Calculated properties

Formula; Functional; Remark; Result
decomposition of surface-bound SiHCl2 to surface-bound SiCl2 and hydrogen adatom on Ru(0001); RPBE//rev-vdW-DF2; -; barrier height from the adsorbed reactant to the transition state 0.01 eV
BH2OC(CH3)(CHC(CH3)(O))* → BHOC(CH3)(CHC(CH3)(O))* + H* on Mo(321); r²SCAN+rVV10//rev-vdW-DF2; the same calculation in rev-vdW-DF2 missed its lab check; "barrier height from the adsorbed reactant to the transition state 0.21 eV; apparent activation energy relative to the gas-phase reactant -3.83 eV"